| crystal | space group | system | measured | theory | result |
|---|---|---|---|---|---|
| Ga1 Ge2 In1 Te5 | P3m1, #156 | - | - | DFT-LDA | ΔE_f -0.15 eV atom⁻¹ |
| F1 N1 Sn2 | Pmn2_1, #31 | -1% [100] uniaxial strain | - | rev-vdW-DF2 | cell length a 3.444 Å; b lattice parameter 9.290 Å; c-axis lattice parameter 4.690 Å; density ρ 5.984 g/cm³; mean distance to the closest neighbouring atom 2.247 Å; shortest F nearest-neighbour distance 2.310 Å |
| Ge1 O6 Si2 | C222, #21 | -0.8% [001] uniaxial strain | - | GGA-PBEsol | E_strained − E_unstrained 0.232 meV/atom; applied uniaxial stress (σ > 0 for tension) -0.580 GPa |
| hexagonal Na3Bi | P6_3/mmc, #194 | - | formation enthalpy = -190.5 kJ/mol | GGA-PBEsol | ΔE_f -0.30 eV atom⁻¹ |